[r²SCAN] LaAl4AgS8 (space group R3m): m_h* (harmonic average over directions) = 0.848 m_e
[PBEsol] BaSrFeTaO6 (space group F-43m) (remark: not the ground state): Hill-averaged shear modulus G_H = 77.30 GPa, Hill Young's modulus E_H = 199.5 GPa, maximum phonon frequency at Γ (simulation cell) = 802.7 1/cm, maximum spin magnetic moment on a single atom = 3.884 Bohr magnetons, mixing energy relative to Ba2FeTaO6 and Sr2FeTaO6 in the Fm-3m structure = 4.957 meV per atom, Poisson's ratio (Hill) = 0.291